Calculated properties

At the PBE level, B2 LaMg (space group Pm-3m) (+1% biaxial strain in the (110) plane) shows a crystallographic density Dx of 4.280 g cm⁻³, a mean nearest-neighbor separation of 3.435 Å, a minimum first-shell distance around Mg of 3.435 Å, a maximum first-shell Mg–neighbour separation r_max of 3.468 Å and a strain perpendicular to the (110) plane of -0.443 %.
At the PBEsol level, Sn2STe (space group Pm, monoclinic) shows a crystallographic density Dx of 5.654 g cm⁻³, a mean nearest-neighbor separation of 2.770 Å, an a-axis length of 4.436 Å, a b-axis length of 4.246 Å, a c of 6.221 Å and a β (conventional cell) of 95.61 deg.
According to PBEsol, Sr5OSe4 (space group I4/mmm) has a crystallographic density Dx of 4.625 g cm⁻³, a mean nearest-neighbor separation of 2.858 Å, an a-axis length of 4.306 Å, a c of 29.81 Å and an average first-shell bond length around the Sr site of 2.992 Å.
According to PBE, CdMg2Sb2 (space group P-3m1, trigonal) has a crystallographic density Dx of 4.876 g cm⁻³, a mean nearest-neighbor separation of 2.929 Å, an a-axis length of 4.651 Å, a c of 7.354 Å and an average Cd-site bond length (6 nearest neighbors) of 3.175 Å.
At the PBE level, half-Heusler HfPtGe (space group F-43m, cubic) shows a crystallographic density Dx of 12.61 g cm⁻³, a mean nearest-neighbor separation of 2.672 Å, an a-axis length of 6.171 Å and an average Hf-site bond length (4 nearest neighbors) of 2.672 Å.
According to r2SCAN, MgCd (space group Pm-3m) has a crystallographic density Dx of 5.428 g cm⁻³, a mean nearest-neighbor separation of 3.006 Å, an a-axis length of 3.471 Å and an average Mg-site bond length (8 nearest neighbors) of 3.006 Å.
According to PBEsol, RuCoSn8 (space group I-4c2, tetragonal) has a crystallographic density Dx of 8.243 g cm⁻³, a mean nearest-neighbor separation of 2.688 Å, an a-axis length of 6.173 Å, a c of 23.46 Å and an average Co-site bond length (8 nearest neighbors) of 2.663 Å.
According to PBE, In3PSb2 (space group Fmm2, orthorhombic) (remark: doubtful: the cell's symmetry or starting geometry may have kept it from a lower structure) has a crystallographic density Dx of 6.444 g cm⁻³ and a mean nearest-neighbor separation of 2.846 Å.
According to PBE+D3(BJ), VSnSe4 (space group P3m1, trigonal) has a crystallographic density Dx of 5.953 g cm⁻³, a mean nearest-neighbor separation of 2.610 Å, an a-axis length of 3.643 Å, a c of 11.79 Å and an average Se-site bond length (3 nearest neighbors) of 2.611 Å.
According to PBEsol, LiSnNO (space group Pca2_1, orthorhombic) has a crystallographic density Dx of 4.992 g cm⁻³, a mean nearest-neighbor separation of 1.975 Å, an a-axis length of 5.766 Å, a b-axis length of 6.727 Å, a c of 5.340 Å and an average Sn-site bond length (4 nearest neighbors) of 2.042 Å.
At the PBEsol level, InAl2N2As (space group P3m1, trigonal) shows a crystallographic density Dx of 5.014 g cm⁻³, a mean nearest-neighbor separation of 2.044 Å, an a-axis length of 3.066 Å, a c of 11.05 Å and an average N-site bond length (4 nearest neighbors) of 1.923 Å.
According to PBE, HfSi (space group F-43m) has a crystallographic density Dx of 6.184 g cm⁻³, a mean nearest-neighbor separation of 2.621 Å, an a-axis length of 6.054 Å and a closest interatomic contact involving hafnium of 2.621 Å. Experiment gives HfSi (Pnma) a density of 10.28 g/cm³ (X-ray).
At the PBEsol level, InAlO3 (space group Cm) shows a crystallographic density Dx of 5.675 g cm⁻³, a mean nearest-neighbor separation of 1.898 Å, an a-axis length of 12.04 Å, a b-axis length of 3.137 Å, a c of 5.915 Å and a β (conventional cell) of 96.01 deg.
At the rev-vdW-DF2 level, SnPb3Se2Te2 (space group Pm, monoclinic) shows a crystallographic density Dx of 7.498 g cm⁻³, a mean nearest-neighbor separation of 3.045 Å, an a-axis length of 4.542 Å, a b-axis length of 4.463 Å, a c of 12.60 Å and a β (conventional cell) of 90.46 deg.
According to PBEsol, YTaReZn (space group F-43m) has a crystallographic density Dx of 12.19 g cm⁻³, a mean nearest-neighbor separation of 2.847 Å, an a-axis length of 6.574 Å and an average Y-site bond length (8 nearest neighbors) of 2.847 Å.
According to PBEsol, SrZrPt4 (space group F-43m, cubic) has a crystallographic density Dx of 14.58 g cm⁻³, a mean nearest-neighbor separation of 2.837 Å, an a-axis length of 7.589 Å and an average Sr-site bond length (16 nearest neighbors) of 3.181 Å.